Calculated properties

At the PET-OMAD-S (machine-learned potential) level, TiTaC₂ in Pmmn, orthorhombic shows a formation energy of -0.88 eV/atom.
According to PBEsol, AuAg₃Li₄S₄ in C2/m, monoclinic has a mean electronic relative permittivity of 6.190 and a long-wavelength refractive index (mean over directions) of 2.488.
According to PET-OMAD-S (machine-learned potential), AlGa₃PAs₃ in R3m, rhombohedral has a volume of 22.1 Å³/atom.
According to GAM, Ga₂ZnAgSr in I4̄m2, tetragonal has a density of states within about 0.2 eV of the Fermi level of 0.503 states/eV per atom.
At the MACE-MPA-0+D3(BJ) (machine-learned potential) level, SrAlInSnO6 in R3 shows a shear modulus (Hill average) of 51.66 GPa, a Young's modulus (Hill average) of 132.6 GPa, a highest zone-centre vibration of the computed cell of 583.7 cm⁻¹, an energy of mixing from SrIn2SnO6 and SrAl2SnO6 in the R-3 structure of 17.76 meV/atom, a Poisson's ratio (Hill average) of 0.284 and a longitudinal speed of sound in a polycrystal of 5.831 km/s.
According to mBEEF, HfAg5 in P4/mmm (+1% biaxial strain in the (001) plane) (remark: doubtful) has an energy relative to the unstrained cell of 1.162 meV/atom.
According to optB88-vdW, Ag₂CaSr in P4/mmm, tetragonal has a formation energy of -0.35 eV/atom.
At the WC level, CaMgRa₂Se₄ in P2/m, monoclinic (keeping the Ba₂MgCaSe₄ lattice) shows a calculated smallest direct gap of 1.640 eV.